First-principles data

We ran HISS + one-dimensional multiphonon theory with HSE06 coupling on a defect pair of substitutional gold and substitutional tellurium in Si (M<sub>tot</sub> = 2 μ_B at q = +1, M<sub>tot</sub> = 1 μ_B at q = 0) (remark: the spin is unsure; from an extrapolated curve; other routes probably dominate; such values missed their lab check badly, and real capture can be far faster) and found that its electron capture cross-section σ<sub>n</sub> at 300 K via direct multiphonon emission, defect charge q = +1 before capture is 7.7e-24 cm².